Simulation summary

When an AlInP2(100) [zincblende (110)]/LaVO4(010) stack, lattice match 2 is calculated with r²SCAN+rVV10 with HSE06 band edges, the valence band offset of AlInP2 with respect to LaVO4 is 3.32 eV and the conduction band offset of AlInP2 with respect to LaVO4 is 0.388 eV.
When P63/mmc Co(0001) on P63/mmc C(0001) is calculated with r²SCAN+rVV10, the W_sep is 0.462 J m⁻², the shortest interatomic distance across the interface is 2.29 angstrom and the contact potential is 0.806 eV.
We ran r²SCAN+rVV10 with HSE06 band edges on P63/mcm Y5Si3(10-10) on C2/m HgCdO2(100) (remark: this method failed a lab check: a barrier's change between two metals on one substrate) and found that its Ec − EF at the interface is -0.348 eV and its EF − Ev at the interface is 2.20 eV.
When the KCl(100)/SnO2(100) interface is calculated with r²SCAN+rVV10, the W_sep is 0.319 J m⁻², the shortest interatomic distance across the interface is 2.62 angstrom and the interface dipole Δ is -1.82 eV.